| crystal | system | functional | remark | result |
|---|---|---|---|---|
| a-InGaZnO (In:Ga:Zn = 1:1:2) | O atom (bonded to 2 In and 2 Zn; 2.52 Å from the defect) at interstitial H (charge -1; as H on metal; nearest metals Zn at 1.8 Å, Zn at 1.8 Å, Zn at 2.5 Å, Zn at 2.7 Å and In at 3.0 Å) | LAK on r2SCAN geometries | such values missed their lab check; a learned potential made the glass; usually not the lowest form at this charge | ¹⁷O quadrupole coupling C_Q (eQV_zz/h) 1.52 MHz |
| amorphous oxide of Ga and Zn in the atomic ratio 1:5 | O atom (bonded to 4 Zn; 3.65 Å from the defect) at interstitial H (charge +1; as a hydroxyl; nearest metals Ga at 2.4 Å, Zn at 2.4 Å, Zn at 2.5 Å, Ga at 2.6 Å and Zn at 2.7 Å) | r2SCAN | such values missed their lab check; a learned potential made the glass | ¹⁷O quadrupole coupling C_Q (eQV_zz/h) -1.39 MHz; EFG tensor asymmetry 0.53 |
| amorphous In-Ga-Zn oxide (In:Ga:Zn = 5:1:3) | O atom (bonded to 2 In and 1 Ga at 1.81 to 2.16 Å), defect-free, quenched sample 5 | LAK on r2SCAN geometries | such values missed their lab check; a learned potential made the glass | ¹⁷O quadrupole coupling C_Q (eQV_zz/h) 4.98 MHz |
| amorphous In-Zn oxide (In:Zn = 1:2) | O atom (bonded to 2 In and 2 Zn; to 2 In and 1 Zn without the defect; 3.38 Å from the defect) at interstitial H (charge -1; as a hydroxyl; nearest metals Zn at 2.5 Å, Zn at 2.6 Å, Zn at 2.7 Å, Zn at 2.8 Å and Zn at 2.9 Å) | HSE06 on r2SCAN geometries | such values missed their lab check; a learned potential made the glass; it may ionize in a larger cell; metals trap two of the electrons, and in HSE06 such forms are almost never as stable as charge +1; includes a lasting rearrangement of the glass | ¹⁷O quadrupole coupling C_Q (eQV_zz/h) 2.15 MHz |
| amorphous In-Ga-Zn oxide (In:Ga:Zn = 3:1:1) | O atom (bonded to 3 In and 1 Ga; 2.68 Å from the defect) at an O vacancy (charge +2; the missing O was bonded to 2 In and 1 Ga; nearest metals Ga at 1.7 Å, In at 2.1 Å, In at 2.3 Å, In at 3.2 Å and Ga at 3.3 Å) | r2SCAN | such values missed their lab check; a learned potential made the glass; the sign means little, as η is near 1 | ¹⁷O quadrupole coupling C_Q (eQV_zz/h) -3.36 MHz; EFG tensor asymmetry 0.90 |
| amorphous oxide of Ga and Zn in the atomic ratio 5:1 | O atom (bonded to 3 Ga; 2.26 Å from the defect) at an O vacancy (charge +2; the missing O was bonded to 3 Ga; nearest metals Ga at 1.8 Å, Ga at 2.0 Å, Ga at 2.4 Å, Ga at 3.2 Å and Ga at 3.2 Å) | LAK on r2SCAN geometries | such values missed their lab check; a learned potential made the glass | ¹⁷O quadrupole coupling C_Q (eQV_zz/h) 4.87 MHz |
| amorphous In-Ga oxide (In:Ga = 1:5) | O atom (bonded to 3 Ga; 3.23 Å from the defect) at an O vacancy (charge +2; the missing O was bonded to 1 In and 2 Ga; nearest metals Ga at 2.1 Å, In at 2.3 Å, Ga at 3.1 Å, Ga at 3.5 Å and In at 3.6 Å) | LAK on r2SCAN geometries | such values missed their lab check; a learned potential made the glass | ¹⁷O quadrupole coupling C_Q (eQV_zz/h) 4.80 MHz |
| a-InGaZnO (In:Ga:Zn = 2:3:1) | O atom (bonded to 2 In, 1 Ga and 1 Zn at 1.91 to 2.26 Å), pristine structure from quench run 5 | LAK on r2SCAN geometries | such values missed their lab check; a learned potential made the glass | ¹⁷O quadrupole coupling C_Q (eQV_zz/h) -2.43 MHz |
| a-InGaZnO (In:Ga:Zn = 3:2:1) | O atom (bonded to 1 In, 1 Ga and 1 Zn at 1.84 to 2.13 Å), pristine structure from quench run 4 | LAK on r2SCAN geometries | such values missed their lab check; a learned potential made the glass | ¹⁷O quadrupole coupling C_Q (eQV_zz/h) 3.95 MHz |
| amorphous oxide of In and Ga in the atomic ratio 1:2 | O atom (bonded to 1 In and 2 Ga; 3.89 Å from the defect) at an O vacancy holding one H (charge -1; as H on metal; the missing O was bonded to 3 Ga; nearest metals Ga at 1.9 Å, Ga at 2.1 Å, Ga at 2.4 Å, Ga at 2.7 Å and Ga at 3.4 Å) | HSE06 on r2SCAN geometries | such values missed their lab check; a learned potential made the glass; it may ionize in a larger cell; metals trap two of the electrons, and in HSE06 such forms are almost never as stable as charge +1 | ¹⁷O quadrupole coupling C_Q (eQV_zz/h) 5.34 MHz |
| amorphous oxide of Ga and Zn in the atomic ratio 1:2 | O atom (bonded to 4 Zn at 1.96 to 2.06 Å), pristine structure from quench run 3 | LAK on r2SCAN geometries | such values missed their lab check; a learned potential made the glass | ¹⁷O quadrupole coupling C_Q (eQV_zz/h) 2.71 MHz |
| amorphous oxide of Ga and Zn in the atomic ratio 1:1 | O atom (bonded to 1 Ga and 3 Zn; 3.13 Å from the defect) at an O vacancy holding one H (charge +1; as H on metal; the missing O was bonded to 1 Ga and 3 Zn; nearest metals Zn at 1.9 Å, Zn at 1.9 Å, Ga at 2.0 Å, Zn at 2.4 Å and Zn at 3.7 Å) | r2SCAN | such values missed their lab check; a learned potential made the glass | ¹⁷O quadrupole coupling C_Q (eQV_zz/h) 1.36 MHz; EFG tensor asymmetry 0.67 |
| amorphous oxide of In and Ga in the atomic ratio 3:1 | O atom (bonded to 1 In and 3 Ga; 3.38 Å from the defect) at an O vacancy (charge +2; the missing O was bonded to 3 In and 1 Ga; nearest metals In at 2.0 Å, In at 2.0 Å, Ga at 2.2 Å, In at 2.6 Å and Ga at 3.7 Å) | HSE06 on r2SCAN geometries | such values missed their lab check; a learned potential made the glass | ¹⁷O quadrupole coupling C_Q (eQV_zz/h) 3.05 MHz |
| InGaZnO4 in a low-density amorphous state at 5.24 g/cm³ | O atom (bonded to 1 In, 1 Ga and 1 Zn; 2.60 Å from the defect) at an O vacancy with one H 2.4 Å away (charge -1; as H on metal; the missing O was bonded to 1 Ga and 2 Zn; the metals nearest to the vacant site are Zn at 1.5 Å, Ga at 1.6 Å, Zn at 1.6 Å, Zn at 3.5 Å and Ga at 3.6 Å) | LAK on r2SCAN geometries | such values missed their lab check; a learned potential made the glass; metals trap two of the electrons, and in HSE06 such forms are almost never as stable as charge +1 | ¹⁷O quadrupole coupling C_Q (eQV_zz/h) 4.53 MHz |
| amorphous In-Ga-Zn oxide (In:Ga:Zn = 4:1:1) | O atom (bonded to 1 In, 2 Ga and 1 Zn; 3.39 Å from the defect) at an O vacancy with one H 2.6 Å away (charge -1; as H on metal; the missing O was bonded to 3 In and 1 Zn; the metals nearest to the vacant site are Ga at 1.7 Å, In at 1.7 Å, In at 2.5 Å, In at 2.9 Å and Zn at 3.2 Å) | HSE06 on r2SCAN geometries | such values missed their lab check; a learned potential made the glass; metals trap two of the electrons, and in HSE06 such forms are almost never as stable as charge +1 | ¹⁷O quadrupole coupling C_Q (eQV_zz/h) 1.55 MHz |
| amorphous oxide of In and Zn in the atomic ratio 1:1 | O atom (bonded to 1 In and 3 Zn; 3.82 Å from the defect) at an O vacancy holding one H (charge -1; as H on metal; the missing O was bonded to 1 In and 3 Zn; nearest metals Zn at 2.2 Å, Zn at 2.2 Å, Zn at 2.2 Å, In at 2.3 Å and Zn at 2.7 Å) | r2SCAN | such values missed their lab check; a learned potential made the glass; it may ionize in a larger cell; metals trap two of the electrons, and in HSE06 such forms are almost never as stable as charge +1 | ¹⁷O quadrupole coupling C_Q (eQV_zz/h) -0.56 MHz; EFG tensor asymmetry 0.68 |
| amorphous In-Ga-Zn oxide (In:Ga:Zn = 1:4:1) | O atom (neighbours Ga at 1.85 Å (which has 4 O), Ga at 1.87 Å (4 O), In at 2.28 Å (6 O); 2.49 Å from the defect) at an O vacancy (charge 0; the missing O was bonded to 2 Ga and 1 Zn; nearest metals Ga at 1.6 Å, Zn at 1.7 Å, Ga at 2.2 Å, Ga at 2.6 Å and In at 3.3 Å) | LAK on r2SCAN geometries | such values missed their lab check; a learned potential made the glass; the sign means little, as η is near 1 | ¹⁷O quadrupole coupling C_Q (eQV_zz/h) 3.75 MHz; EFG tensor asymmetry 0.91 |
| a-InGaZnO (In:Ga:Zn = 1:2:1) | O atom (bonded to 2 Ga and 1 Zn; 3.42 Å from the defect) at an O vacancy holding one H (charge +1; as H on metal; the missing O was bonded to 2 In and 1 Ga; nearest metals Ga at 1.9 Å, In at 2.3 Å, In at 2.3 Å, Zn at 3.0 Å and In at 3.7 Å) | LAK on r2SCAN geometries | such values missed their lab check; a learned potential made the glass | ¹⁷O quadrupole coupling C_Q (eQV_zz/h) 4.37 MHz |
| amorphous oxide of In and Zn in the atomic ratio 2:1 | O atom (bonded to 2 In and 1 Zn; 3.10 Å from the defect) at interstitial H (charge +1; as a hydroxyl; nearest metals In at 2.6 Å, In at 2.7 Å, In at 3.0 Å, In at 3.1 Å and In at 3.1 Å) | HSE06 on r2SCAN geometries | such values missed their lab check; a learned potential made the glass; includes a lasting rearrangement of the glass | ¹⁷O quadrupole coupling C_Q (eQV_zz/h) 2.85 MHz |
| amorphous oxide of Ga and Zn in the atomic ratio 2:1 | O atom (bonded to 3 Ga at 1.87 to 1.88 Å), pristine structure from quench run 3 | r2SCAN with semicore states | such values missed their lab check; a learned potential made the glass | ¹⁷O quadrupole coupling C_Q (eQV_zz/h) 5.19 MHz |
| amorphous Ga2O3 | O atom (bonded to 3 Ga; 3.03 Å from the defect) at interstitial H (charge -1; as a hydroxyl; nearest metals Ga at 2.4 Å, Ga at 2.4 Å, Ga at 2.9 Å, Ga at 3.3 Å and Ga at 3.4 Å) | HSE06 on r2SCAN geometries | such values missed their lab check; a learned potential made the glass; metals trap two of the electrons; includes a lasting rearrangement of the glass | ¹⁷O quadrupole coupling C_Q (eQV_zz/h) 6.29 MHz |
| a-InGaZnO (In:Ga:Zn = 1:3:6) | O atom (bonded to 1 In, 1 Ga and 1 Zn; 3.54 Å from the defect) at interstitial H (charge +1; as a hydroxyl; nearest metals Zn at 2.3 Å, Zn at 2.4 Å, Zn at 2.8 Å, Zn at 2.9 Å and In at 2.9 Å) | LAK on r2SCAN geometries | such values missed their lab check; a learned potential made the glass | ¹⁷O quadrupole coupling C_Q (eQV_zz/h) 5.20 MHz |
| a-InGaZnO (In:Ga:Zn = 5:1:6) | O atom (bonded to 4 In; 2.49 Å from the defect) at interstitial H (charge +1; as a hydroxyl; nearest metals In at 2.6 Å, In at 2.6 Å, Zn at 2.7 Å, Zn at 2.7 Å and In at 3.0 Å) | HSE06 on r2SCAN geometries | such values missed their lab check; a learned potential made the glass | ¹⁷O quadrupole coupling C_Q (eQV_zz/h) -1.61 MHz |
| amorphous oxide of In and Zn in the atomic ratio 1:3 | O atom (bonded to 2 In and 2 Zn; 2.70 Å from the defect) at an O vacancy holding one H (charge -1; as H on metal; the missing O was bonded to 1 In and 3 Zn; nearest metals Zn at 1.3 Å, In at 2.0 Å, Zn at 2.1 Å, Zn at 2.3 Å and Zn at 3.1 Å) | HSE06 on r2SCAN geometries | such values missed their lab check; a learned potential made the glass; it may ionize in a larger cell; metals trap two of the electrons, and in HSE06 such forms are almost never as stable as charge +1; the sign means little, as η is near 1 | ¹⁷O quadrupole coupling C_Q (eQV_zz/h) -2.77 MHz |